Calculated properties

1. Mg4STe3 [Amm2]: r²SCAN volume 30.7 Å³/atom
2. half-Heusler TiPtGe [F-43m], +0.8% biaxial strain in the (001) plane: r²SCAN volume 17.7 Å³/atom
3. CoCuW2P4 [P-3m1]: HSE06 volume 13.6 Å³/atom
4. intermetallic Co4Pt [Immm]: PBEsol volume 11.5 Å³/atom